Calculated properties

Formula  Space group  System  Functional  Remark  Result
ordered MoSe0.5Te1.5  No. 156  -3% axial strain along [0001] at fixed cross-section  rev-vdW-DF2  -  average nearest-neighbor distance 2.667 Å; shortest bond length from Se to its first coordination sphere 2.565 Å; distance from Se to its farthest first-shell neighbor 2.565 Å
Rb6GaAlO6  Cm  -3.6% biaxial strain in the (001) plane, other dimensions held  PBE  -  average nearest-neighbor distance 2.213 Å; shortest bond length from O to its first coordination sphere 1.770 Å; distance from O to its farthest first-shell neighbor 1.954 Å
trirutile Fe2TeO6  -  NSP calculation  r2SCAN+rVV10  doubtful: it includes the strain energy of another functional's geometry  ΔE relative to the FM-initialized calculation 246.4 meV per Fe atom
SnSiO4  Cmmm  +2.4% biaxial strain in the (010) plane  PBEsol  -  calculated bandgap 1.56 eV